First-principles data

## KMnSn2Cl8 (space group P-1, no. 2)
r²SCAN+U+rVV10 shifted to the HSE06 gap results
refractive index extrapolated to infinite wavelength: 2.07
electronic dielectric constant: 4.30
n(589 nm): 2.02
long-wavelength birefringence: 0.255
birefringence at 589 nm: 0.435
direct absorption edge (α = 1 μm⁻¹): 1.65 eV

## TaPd12Sn3 (space group P4/mmm, no. 123)
DFT-r2SCAN results
average QTAIM charge of Ta: 1.65 e
average QTAIM charge of Pd: -0.34 e
average QTAIM charge of Sn: 0.83 e

## LiTl2NbS4 (space group Fddd, no. 70)
r²SCAN+rVV10 shifted to the HSE06 gap results
a-axis refractive index at 589 nm: 2.63
refractive index at 589 nm for light polarized along b: 2.65
real part of the refractive index for E ∥ c at 589 nm: 2.77

## LaPd2Al4Si (space group P4/nmm, no. 129)
DFT-r2SCAN results
La 5d orbital occupancy per atom: 2.2
lanthanum 5d band centre (filled states only, Fermi level at zero): -2.55 eV
La 4f orbital occupancy per atom: 0.2
lanthanum 4f band centre (filled states only, Fermi level at zero): -1.87 eV
Pd 4d orbital occupancy per atom: 9.3
palladium 4d band centre (filled states only, Fermi level at zero): -4.12 eV

## La2Pt3 (space group Cmce)
DFT-r2SCAN results
density of states at the Fermi level: 0.45 per eV per atom

## Rb2TlInBr4 (space group P2/m, no. 10)
r²SCAN + SOC results
spin splitting ΔEVB: 0.00 meV
k-linear spin-splitting coefficient of the valence band: 0.00 eV Å
conduction-band spin splitting: 0.00 meV
spin-splitting coefficient α for conduction electrons: 0.00 eV Å

## CoPd3Zn4 (space group P4/mmm)
DFT-r2SCAN results
logarithmic volume derivative of the magnetic moment: 0.57
bulk modulus −V(∂P/∂V): 153 GPa

## Na2LiP3O9·4H2O (space group P-1, no. 2)
DFT-r2SCAN results
shortest H–O bond length: 0.97 Å
shortest P–O bond length: 1.48 Å
shortest Li–O bond length: 1.88 Å
shortest Na–O bond length: 2.32 Å

## YMgTl (space group P-62m, no. 189)
DFT-r2SCAN results
shortest Mg–Tl bond length: 2.91 Å
shortest Y–Tl bond length: 3.22 Å

## ZnMn2O4 (space group Fddd)
DFT-HSE06 results
calculated smallest direct band-gap energy Eg,dir: 3.02 eV
experimental value: ZnMn2O4 (spinel, I41/amd): band gap 1.7 eV (p-type)

## Rb2HoTmSe4 (space group P2/m, no. 10)
r²SCAN+rVV10 results
shortest Tm–Se bond length: 2.84 Å
shortest Ho–Se bond length: 2.86 Å
shortest Rb–Se bond length: 3.39 Å

## SrIrCuGe2 (space group I-4m2, no. 119)
DFT-r2SCAN results
density of states at the Fermi level: 0.46 per eV per atom

## Rb2(AsF6)F2 (space group C2/m, no. 12)
DFT-HSE06 results
maximum absolute site-projected moment within F spheres: 0.48 μB

## Ca2Ni5C3 (space group P4/mbm, no. 127)
DFT-r2SCAN results
C–C nearest-neighbor distance: 1.34 Å
shortest Ni–C bond length: 1.84 Å
shortest Ca–C bond length: 2.72 Å

## TiCrPd6 (space group P4/mmm)
DFT-r2SCAN results
net magnetic moment μ: 0.00 Bohr magnetons per atom

## Sc4Ru2RhGa (space group R-3m, no. 166)
DFT-r2SCAN results
reflectance dip wavelength: 460 nm
dip reflectance: 38 %